{"formula": "isolated system of one neutral iron atom and one neutral tungsten atom", "case": "lowest electronic state found, spin-unrestricted", "xc": "scalar-relativistic r²SCAN", "net unpaired electron count at an internuclear distance of 0.3 Å": 4, "net unpaired electron count at an internuclear distance of 0.35 Å": 4, "net unpaired electron count at an internuclear distance of 0.4 Å": 4, "net unpaired electron count at an internuclear distance of 0.45 Å": 4, "net unpaired electron count at an internuclear distance of 0.5 Å": 4, "net unpaired electron count at an internuclear distance of 0.6 Å": 4}